Within r²SCAN+U, RbNi2CoO6 (P-31m) (temperature: 300) is found to have a Λ_50 (r2SCAN+U phonon BTE, 300 K) of 49.1 nm.